{"formula": "coherent Nb/TiC(100) film-substrate system, with Nb strained to the bare substrate", "xc": "rev-vdW-DF2", "remark": "the same calculation in r2SCAN+rVV10 missed its lab check on wetting; the program warned about an electronic state", "Eb per atom at 1 ML vs. free atoms (positive = bound) [eV]": 6.83}
{"formula": "pseudomorphic Nb/TiN(111) with a clean, Ti-terminated substrate", "xc": "DFT-PBEsol", "remark": "the same calculation in r2SCAN+rVV10 missed its lab check on wetting; the program warned about an electronic state; the slab's magnetism may be an artefact", "Eb per atom at 1 ML vs. free atoms (positive = bound) [eV]": 7.46}
{"formula": "pseudomorphic Nb overlayer on Ag(100)", "xc": "DFT-PBEsol", "remark": "the same calculation in r2SCAN+rVV10 missed its lab check on wetting; the program warned about an electronic state", "Eb per atom at 1 ML vs. free atoms (positive = bound) [eV]": 6.38}
{"formula": "pseudomorphic Co overlayer on Al(100)", "xc": "r2SCAN+rVV10", "remark": "this method missed its lab check on wetting", "Eb per atom at 1 ML vs. free atoms (positive = bound) [eV]": 4.42, "burial energy per atom of the first monolayer, below the substrate's top layer [eV]": -1.39}